Calculated properties

crystal  functional  remark  result
Ru adatom on Cu(100)  RPBE  the same calculation in r2SCAN+rVV10 missed its lab check on barriers  adatom migration barrier for hopping in the most favourable direction 0.771 eV; exchange diffusion barrier with a surface atom 0.603 eV
gas-phase dissociative electron attachment e⁻ + La(OMe) → La⁻ + OCH3  PBE0-D3(BJ)//ωB97X-D3(BJ)  not checked against measurements; an atom's spin-orbit lowering may be too small  minimum energy thermochemically required for the reaction at 0 K 4.31 eV